DFT results

RaPb₂F₆ in P-3m1; HSE06, of the electrons alone, at long wavelengths; birefringence: 0.008; refractive index: 1.649
Cs₂ZnGeCl₆ in R3m; r²SCAN, of the electrons alone, at long wavelengths; birefringence: 0.102; refractive index: 1.638
KBSe2 in Fddd; r²SCAN, of the electrons alone, at long wavelengths; birefringence: 0.292; refractive index: 2.034
TlAcSnCl₆ in P3; r²SCAN, of the electrons alone, at long wavelengths; birefringence: 0.073; refractive index: 2.021
KBaP in P6₃/mmc; r²SCAN, of the electrons alone, at long wavelengths; birefringence: 0.010; refractive index: 2.608
ordered TlBa₀.₅Sr₀.₅F₃ in P4mm; HSE06, of the electrons alone, at long wavelengths; birefringence: 0.029; refractive index: 1.620
Na3CaW4O7N5 in P1; r²SCAN, of the electrons alone, at long wavelengths; birefringence: 0.263; refractive index: 2.652
ScOF (scandium oxide fluoride) in Pmmn; r²SCAN, of the electrons alone, at long wavelengths; birefringence: 0.271; refractive index: 1.864
spinel Y2CdSe4 in Fd-3m; r²SCAN, of the electrons alone, at long wavelengths; birefringence: 0.000; refractive index: 2.529
Li2TlSb in Fm-3m; HSE06, of the electrons alone, at long wavelengths; birefringence: 0.000; refractive index: 6.440
KNbB₂O₆ in Cc; r²SCAN, of the electrons alone, at long wavelengths; birefringence: 0.096; refractive index: 1.799
CuInSi₂As₄ in I-4; r²SCAN, of the electrons alone, at long wavelengths; birefringence: 0.002; refractive index: 3.660
NaAuSe in I4/mmm; r²SCAN, of the electrons alone, at long wavelengths; birefringence: 0.430; refractive index: 2.117
Cs₂O₂ (caesium peroxide) in Immm; HSE06, of the electrons alone, at long wavelengths; birefringence: 0.009; refractive index: 1.662
ZrSnS₄ in P-3m1; r²SCAN, of the electrons alone, at long wavelengths; birefringence: 0.656; refractive index: 2.720
NbSe2I2 in P-1; r²SCAN, of the electrons alone; birefringence: 0.509; refractive index: 2.610
KH₂ClF₆ in C2/m; HSE06, of the electrons alone, at long wavelengths; birefringence: 0.188; refractive index: 1.330
LiTl₂IrCl₆ in P-3m1; r²SCAN, of the electrons alone, at long wavelengths; birefringence: 0.115; refractive index: 2.006
zinc-blende gallium(III) phosphide; HSE06, of the electrons alone, at long wavelengths; birefringence: 0.000; refractive index: 2.990 [measured: refractive index = 3.452 (zincblende, about 540-590 nm where possible)]
RbBr₃ (rubidium tribromide) in P4/mmm; r²SCAN, of the electrons alone, at long wavelengths; birefringence: 1.621; refractive index: 2.170
Bi₂Se₃ (bismuth triselenide) in Cm; r²SCAN, of the electrons alone, at long wavelengths; birefringence: 1.663; refractive index: 4.509
K₃Mg₂Cl₇ in I4/mmm; r²SCAN, of the electrons alone, at long wavelengths; birefringence: 0.007; refractive index: 1.595
FeOCl-type zirconium nitride iodide; r²SCAN, of the electrons alone, at long wavelengths; birefringence: 0.491; refractive index: 2.438
LiBeF3 in R-3; r²SCAN, of the electrons alone, at long wavelengths; birefringence: 0.023; refractive index: 1.216 [measured: LiBeF3 (phase not stated): refractive index = 1.35]